Relaxed structures from a DFT study of gaseous SeMe(NHtBu); name: (tert-butylamido)(methyl)selenium

They can include metastable forms and fragments. An ion may have rearranged or come apart. Learned potentials proposed many of the starting structures.

The neutral form of SeMe(NHtBu) (5 C, 13 H, 1 N and 1 Se atoms, singlet), relaxed in ωB97X-D3(BJ):
20
pbc="F F F"
Se 1.869 -0.371 1.171
C 1.984 1.388 1.963
H 2.523 2.068 1.291
H 2.538 1.281 2.907
H 0.978 1.775 2.168
C -1.291 0.318 0.558
C -0.432 -0.331 -0.529
C -0.869 0.171 -1.91
C -0.558 -1.86 -0.465
N 0.967 0.126 -0.359
H -0.964 -0.005 1.558
H -2.348 0.032 0.435
H -1.215 1.415 0.501
H -0.245 -0.271 -2.705
H -1.915 -0.107 -2.111
H -0.778 1.267 -1.969
H 0.067 -2.334 -1.24
H -1.601 -2.18 -0.625
H -0.234 -2.235 0.518
H 1.526 -0.147 -1.158

The cation of SeMe(NHtBu) (5 C, 13 H, 1 N and 1 Se atoms, charge +1, doublet), relaxed in ωB97X-D3(BJ):
20
pbc="F F F"
Se -0.806 -0.903 1.741
C -2.626 -1.487 1.55
H -3.272 -0.623 1.347
H -2.898 -1.935 2.516
H -2.689 -2.244 0.758
C 0.305 1.785 -0.879
C 0.667 0.379 -0.383
C 1.698 0.435 0.741
C 1.148 -0.511 -1.537
N -0.591 -0.226 0.134
H -0.469 1.745 -1.662
H 1.196 2.259 -1.315
H -0.056 2.416 -0.054
H 1.35 1.052 1.585
H 1.964 -0.57 1.105
H 2.62 0.894 0.358
H 2.057 -0.077 -1.977
H 0.389 -0.58 -2.332
H 1.384 -1.526 -1.182
H -1.372 -0.285 -0.513

The anion of SeMe(NHtBu) (5 C, 13 H, 1 N and 1 Se atoms, charge -1, doublet), relaxed in ωB97X-D3(BJ):
20
pbc="F F F"
Se 2.531 0.454 1.912
C 1.111 1.658 2.545
H 1.134 2.62 2.006
H 1.233 1.871 3.619
H 0.11 1.216 2.403
C -0.144 0.896 -0.929
C -0.196 -0.645 -0.933
C -1.116 -1.149 -2.052
C -0.686 -1.15 0.439
N 1.147 -1.151 -1.157
H 0.548 1.245 -0.148
H -1.149 1.313 -0.742
H 0.212 1.27 -1.904
H -1.131 -2.251 -2.066
H -2.149 -0.785 -1.915
H -0.75 -0.803 -3.032
H -0.733 -2.251 0.448
H -1.696 -0.757 0.652
H 0.012 -0.826 1.229
H 1.712 -0.772 -0.376
